At the ωB97M-V with measured sublimation enthalpies and rev-vdW-DF2's formation energy of the solid level, the overall reaction TiI4(g) + 2 Si2H6(g) = TiSi2(s) + 2 SiI2(g) + 6 H2(g) (remark: this method missed its lab check) shows a ΔH_298K for the reaction of 0.99 eV.
According to HSE06 on r²SCAN geometries, an O atom (bonded to 2 In and 1 Ga at 2.02 to 2.06 Å) in amorphous multicomponent oxide with In, Ga and Zn cations in a mole ratio of 2:1:1 (quenched structure 7, no defects) (remark: such values missed their lab check; a learned potential made the glass) has a ¹⁷O QCC (C_Q) of 6.01 MHz.
According to r2SCAN meta-GGA, a Zn atom (bonded to 4 O; 3.33 Å from the defect) at an O vacancy (charge +2; the missing O was bonded to 2 In and 1 Zn; nearest metals Zn at 2.0 Å, In at 2.3 Å, In at 2.6 Å, Ga at 3.2 Å and Zn at 3.3 Å) in amorphous multicomponent oxide with In, Ga and Zn cations in a mole ratio of 3:1:2 (remark: not checked against measurements; a learned potential made the glass; without the cell's charged background, about 0.2 eV higher per unit of positive charge; with the core hole its sign may differ) has an initial-state Zn 1s core-level shift (CLS) from the mean Zn binding energy in the defect-free film of 0.42 eV and an initial-state Zn 1s core-level binding energy shift relative to the same atom in the defect-free structure of 0.54 eV.
According to r2SCAN meta-GGA, an interstitial hydrogen atom (H_i) in orthorhombic rhodium silicide [Pnma] (most stable position, H coordination: 3 Rh + 3 Si, H source: H2(g)) (remark: not checked against measurements) has an energy of solution ΔE_sol (ZPE not included) of 0.68 eV and a dissolution energy including zero-point vibrational energy of 0.71 eV.
According to r²SCAN+rVV10//rev-vdW-DF2, the (112) surface of VAl3 [I4/mmm] (axes: 3.8 × 3.8 × 8.3 Å) (remark: not checked against measurements) has a work function of 4.55 eV.
At the DFT (PBEsol) level, polar orthorhombic (Pca21) Hf0.5Zr0.5O2 with Sc on 12.5% of the cation sites and Nb on 12.5% of the cation sites (stress-free, one quasi-random Hf12Zr12Sc4Nb4O64 cell, uniform polarization reversal with oxygen crossing the cation planes, through Pbcm) (remark: not checked against measurements) shows a polarization reversal barrier of 133.9 meV per formula unit, an energy offset of the reversed-polarization state from the starting state, without dopant migration of 1.2 meV per formula unit and a P_s along c (ΔP/2) of 66.9 μC/cm2.
At the r²SCAN molecular dynamics level, the recoil ejection of Cl from the surface of Si(100)-(2×1), with one OH and one H on each dimer, and every OH on the same side of the row, then modified (OH replaced by Cl: 0.8 per nm²) (kick along the outward normal to the Cl atom, which has 1 Cl-Si bond to the surface and lies 0.14 Å below the highest atom, 1.18 nm² cell at 0 K, one trajectory after a recoil of 4.953 eV) shows a F_restoring on Cl at t = 10.3 fs of 2.41 eV/Å, a F_restoring on Cl at t = 22.3 fs of 2.17 eV/Å, a F_restoring on Cl at t = 35.8 fs of 1.73 eV/Å, a F_restoring on Cl at t = 53.8 fs of 1.24 eV/Å and a F_restoring on Cl at t = 74.8 fs of 0.47 eV/Å.
According to r2SCAN meta-GGA, an In atom (neighbours O at 2.11, 2.15, 2.26 and 2.28 Å; H at 1.76 Å; nearest metal Zn at 3.00 Å; 1.76 Å from the defect) at an O vacancy holding one H (charge +1; as H on metal; the missing O was bonded to 3 In and 1 Zn; nearest metals In at 2.0 Å, In at 2.3 Å, In at 2.5 Å, Zn at 2.6 Å and Zn at 2.6 Å) in amorphous In-Zn oxide (In:Zn = 1:1) (remark: not checked against measurements; a learned potential made the glass; without the cell's charged background, about 0.2 eV higher per unit of positive charge; with the core hole its sign may differ) has an initial-state In 1s core-level shift (CLS) from the mean In binding energy in the defect-free film of 0.15 eV and an initial-state In 1s core-level binding energy shift relative to the same atom in the defect-free structure of 0.13 eV.
At the HSE06 on r²SCAN+rVV10 geometries level, HfO2 (polar orthorhombic Pca2₁) doped with Pb on 9.38% of the cation sublattice and charge-balanced by vacancies on 4.69% of O sites (zero stress, single Hf29Pb3O61 SQS, homogeneous polarization switching via Pbcm, O ions crossing the cation planes) shows a calculated bandgap energy (at the transition state) of 4.01 eV.
According to PBEsol (partly with r²SCAN force constants) + T-matrix and Boltzmann transport, zinc replacing indium (ZnIn) in wurtzite indium(III) nitride [P63mc] (N_defect = 1e20 cm^-3, charge state -1, free-carrier scattering omitted) (remark: the same calculation in r2SCAN missed its lab check on dopants that give free carriers; the defect's scattering is probably a little low; the host's gap nearly or wholly closes in this functional) has an average inverse relaxation time for phonon-defect scattering at 0.5 THz of 0.0061 ns⁻¹, an average inverse relaxation time for phonon-defect scattering at 1 THz of 0.11 ns⁻¹, an average inverse relaxation time for phonon-defect scattering at 1.5 THz of 0.60 ns⁻¹, an average inverse relaxation time for phonon-defect scattering at 2 THz of 2.2 ns⁻¹, an average inverse relaxation time for phonon-defect scattering at 3 THz of 24 ns⁻¹ and an average inverse relaxation time for phonon-defect scattering at 4 THz of 20 ns⁻¹.
At the PBEsol + spin-orbit coupling + Landauer transport level, the bcc Mo(110) / 3 atomic planes of N-terminated rock-salt TiN(111) / bcc W(110) junction (stacking listed from the bottom, 10:9:10 coincidence supercell, up to 1.1% strain, close-packed rows aligned) (remark: the same calculation in r2SCAN missed its lab check on sharp joins of pure metals; an idealized interface) shows a specific resistance of 2.64 fΩ m², an average reflection probability R for electrons incident from the lower Mo side of 77.1 %, an electron reflection coefficient R (mean), top W side incidence of 64.5 % and a Landauer conductance divided by cross-sectional area of 0.2681 ×10¹⁵ S/m².
According to scalar-relativistic CCSD(T), the isolated neutral Nb–Lu diatomic system (lowest state identified, spin-unrestricted SCF) (remark: unlike r2SCAN's) has a number of spin-up minus spin-down electrons with the atoms 1.4 Å apart of 2, a number of spin-up minus spin-down electrons with the atoms 1.5 Å apart of 2 and a number of spin-up minus spin-down electrons with the atoms 1.6 Å apart of 2.
According to HISS, tellurium replacing oxygen (TeO) in beta-gallium(III) oxide [C2/m] (at the O site with 4 Ga neighbors (average distance 2.01 Å), spin moment 0 μB in the +6 charge state and 1 μB in the +5 charge state, with the +5 charge state in a metastable structure) (remark: it has rearranged away from the named sites; the same atoms are lower as another defect; one charge is never the lowest (negative U); an unsure charge correction; one vibration describes it poorly; from an extrapolated curve; such values missed their lab check) has a Huang–Rhys S of the final charge state +5 after a vertical transition at the geometry of charge state +6 of 51.
According to HISS, a Si dangling bond back-bonded to three Si atoms near the HfSiO4/Si(001) interface (0.6 Å into the Si from interface 1, the upper (001) face of Si against HfSiO4, total charge 0, reaction: Si-H → bare Si + H in a nearby bond) (remark: one path at one site in one model; the same calculation in HSE06 missed its lab check) has an activation barrier in the forward direction of 2.82 eV, an activation energy of the reverse reaction of 1.12 eV and a ΔE_rxn of 1.70 eV.
According to ωB97X-D3(BJ), gaseous BH2I has a total dipole moment of 0.52 D.
According to r2SCAN meta-GGA, the Σ13 (431)[-111] symmetric tilt grain boundary in bcc Mo (remark: this method missed its lab check) has a grain boundary formation energy of 1.931 J/m2 and an interfacial excess volume per unit area of 0.25 angstrom.
According to rev-vdW-DF2, CH2NCH2/NiSi2(111) (Si-terminated) has a q_Bader(ads) of -1.67 e, a ΔΦ upon adsorption (1 adsorbate per 1.15 nm²) of -0.50 eV and a highest-frequency harmonic mode of the adsorbate of 2996 cm⁻¹.
At the ωB97M-V//ωB97X-D3(BJ) level, the gas-phase dissociation Hdmpd → dmpd + H (parent molecule: 2,4-dimethyl-1,3-pentadiene, dmpd: 2,4-dimethylpentadienyl radical) (remark: not checked against measurements) shows a dissociation energy at 0 K of 3.56 eV.
According to LAK on r²SCAN geometries, an In atom (bonded to 6 O; 2.12 Å from the defect) at an O vacancy (charge +2; the missing O was bonded to 1 In and 2 Ga; nearest metals Ga at 2.1 Å, In at 2.1 Å, Ga at 2.2 Å, Ga at 2.6 Å and Ga at 3.4 Å) in amorphous In-Ga oxide (In:Ga = 1:2) (remark: such values missed their lab check, which had only other elements; a learned potential made the glass; includes a lasting rearrangement of the glass) has a ¹¹⁵In quadrupolar coupling constant C_Q of -107 MHz.
At the r²SCAN+rVV10 level, a surface Ge atom (bonded to 3 Ge, and to Cl of the adsorbate; 0.7 Å below the adsorbate-free surface's top heavy atom) beside intact adsorbed MoO2Cl2 on bare Ge(100), with buckled dimers (p(2×2)) (coverage 0.78 per nm²) shows a minimum bond distance r_min(Ge–Ge) of 2.45 angstrom, a longest Ge-Ge bond distance of 2.46 angstrom and a surface–adsorbate Ge–Cl bond length of 2.44 angstrom.
At the rev-vdW-DF2 level, Sc(acac) adsorbed on Al/Sc-terminated Al3Sc(111) (acac: acetylacetonate) shows a q_Bader(ads) of 0.56 e, a ΔΦ upon adsorption (1 adsorbate per 1.16 nm²) of -1.08 eV and a highest-frequency harmonic mode of the adsorbate of 3108 cm⁻¹.
According to r2SCAN meta-GGA, a Zn atom (bonded to 4 O and 1 H; to 4 O without the defect; 1.65 Å from the defect) at an O vacancy holding two H (charge 0; as two H on metals; the missing O was bonded to 1 Ga and 2 Zn; nearest metals Zn at 1.5 Å, Zn at 2.7 Å, Zn at 2.8 Å, Zn at 3.5 Å and Ga at 3.5 Å) in glassy InGaZnO4 (remark: not checked against measurements; a learned potential made the glass; the structure isn't a minimum in HSE06; includes a lasting rearrangement of the glass; with the core hole its sign may differ) has an initial-state Zn 1s core-level shift (CLS) from the mean Zn binding energy in the defect-free film of -0.04 eV and an initial-state Zn 1s core-level binding energy shift relative to the same atom in the defect-free structure of 0.07 eV.
At the ωB97M-V//PBE0-D3(BJ) level, the gas-phase reaction Zr(OiPr)4 + NH3 → Zr(NH2)(OiPr)3 + iPrOH (remark: not checked against measurements) shows an enthalpy change of the reaction at 298 K of 79.2 kJ/mol, a Gibbs free energy of reaction at 298 K and 1 bar of 69 kJ/mol, a Gibbs free energy of reaction at 500 K and 1 bar of 60 kJ/mol and a Gibbs free energy of reaction at 700 K and 1 bar of 49 kJ/mol.
According to CCSD(T)//ωB97X-D3(BJ), gaseous ZrEt (name: ethylzirconium) (remark: not checked against measurements; spin-contaminated) has an anion vertical electron detachment energy (VEDE) of 0.74 eV.
At the HSE06 hybrid DFT level, a-HfO2 sandwiched between two W(110) electrodes (interface (1)) (remark: one small model of the interface; this method failed its lab check) shows an n-type Schottky barrier height (metal Fermi level to oxide CBM) of 1.60 eV.
At the r²SCAN+rVV10 on rescaled PBEsol geometries level, (0001) cleavage with Se replacing Co atoms at the fracture plane in hexagonal cobalt [P63/mmc] (4.78 Se atoms/nm² (1 per 4 primitive surface cells), charge-neutral supercell, cleaved between atomic layers 1.98 Å apart) (remark: the same calculation in PBEsol missed its lab check) shows an E_seg per Se atom (bulk → relaxed cleavage surface, negative values weaken cohesion) of -2.27 eV and a relative change in relaxed cleavage energy compared with the pristine crystal of -33.9 %.
According to ωB97M(2)//PBE0-D3(BJ), the gas-phase reaction WEt6 + H2O → WEt5(OH) + C2H6 (remark: not checked against measurements; the barrier from the reactants' complex may be much higher) has a H_TS − ΣH(separated reactants) at 298 K, one step of 61.2 kJ/mol.
At the ωB97M-V/SMD//B3LYP-D4 with no outer waters level, [Cu(C6H5O7)(OH)(H2O)]2− in water (distorted square pyramidal, doublet, ligand bound by 1 alcohol OH and 2 carboxyl O, protonated at coordinated alcohol O; ligand, in any protonation state: citrate) shows an intrinsic atomic orbital (IAO) charge of the Cu atom of 1.40 e, an intrinsic atomic orbital charge on the citrate ligand of -2.69 e, an IAO partial charge of the OH ligand of -0.79 e, an IAO charge on the water ligand of 0.08 e, a most positive IAO partial charge among the hydrogen atoms of 0.433 e and an unpaired spin population on the Cu atom of 0.74.
According to HSE06 hybrid DFT, interstitial H near the interface of amorphous HfO2 on amorphous SiO2 (5.5 Å into the amorphous HfO2 from interface 2, bonded to 1 O at charge +2, bonded to 3 Hf at charge -1, Fermi level at the VBM of amorphous HfO2, against H2 molecules) (remark: one site in one model; the H stays a proton, with its electrons on the stack's own atoms; not checked against measurements) has a formation energy for a defect charge of 0 of 1.67 eV.
At the ωB97M-V/C-PCM//B3LYP-D4 level, the formation of Zr(OH)3(NH2) and Zr(OH)4 from H2O and Zr(OH)3(NHZr(OH)3) in an aqueous medium (solutes in molecular (undissociated) form, 1 M in pure water, implicit solvation only) (remark: checked against only a few measurements) shows a Δ_rG(25 °C) of -82.9 kJ/mol.
According to transition-state theory on RPBE//r²SCAN+rVV10, the reaction BH3 → BH2* + H* (dissociative adsorption) on clean ruthenium (0001) surface (slab model with a 1.01 nm² lateral cell) (remark: r2SCAN+rVV10 missed its lab check on barriers) has a lg(k/s⁻¹), adsorbed state → TS, at 100 °C of 9.7, a lg(k/s⁻¹), adsorbed state → TS, at 200 °C of 10.5, a lg(k/s⁻¹), adsorbed state → TS, at 300 °C of 11.1 and a lg(k/s⁻¹), adsorbed state → TS, at 400 °C of 11.5.
At the ωB97M-V//ωB97X-D3(BJ) level, the gas-phase ion-pair formation e⁻ + HfClBr3 → HfClBr2⁺ + Br⁻ + e⁻ (remark: not checked against measurements) shows a minimum energy thermochemically required for the reaction at 0 K of 8.87 eV.